DFT results

rev-vdW-DF2//r2SCAN+rVV10 predicts that the removal of one surface atom as GeBr(g) on Ge(100) 2×1 with both atoms of every dimer bearing one H, and Br in place of 3.1 H per nm² (in-plane supercell area: 1.28 nm2) (remark: not checked against measurements; an upper bound) has a minimum removal energy over the sites sampled, any ligands coming from the surface of 4.39 eV. r2SCAN+rVV10 gives the removal of one surface atom as SiCl3(g) on 4H-SiC(0001) terminated by one H per top-layer Si atom, after adsorption of 6.1 HCl nm⁻² (in-plane supercell area: 0.98 nm2) (remark: not checked against measurements; a rebuilt layer, which a real surface needn't reach; an upper bound; on the hexagonally stacked one of this polytype's two terraces) a minimum removal energy over the sites sampled, any ligands coming from the surface of 3.73 eV.